Calculated properties

Q: What does DFT (r2SCAN) give for a neutral lead-on-niobium antisite in Ba1 Nb2 O6 Pb1 [Fm3̄m, no. 225] (30 atoms/cell)?
A: The average DOS within approximately ±0.4 eV of the Fermi level is 0.204 states/eV per atom.

Task: estimate the DFT (LDA) result for zinc-blende SiGe.
Answer: bulk modulus B0 86 GPa

Task: estimate the DFT (PBE) result for Ca2 Mg1 Pb2 Sr1 [Pmn2₁, no. 31].
Answer: mean atomic volume 34.6 Å3/atom

Q: What does DFT (LDA) give for Ga6 K3 Na1 [I4mm, no. 107]?
A: The formation energy is -0.17 eV per atom.